{"compound": "wz-Al₀.₈₃Sc₀.₁₇N with a cation-site Y concentration of 2.08%", "system": "fully relaxed, single Al₃₉Sc₈YN₄₈ SQS", "method": "r²SCAN", "remark": "the same calculation in r2SCAN+rVV10 missed its lab check", "electromechanical coupling kt² [%]": 11.5}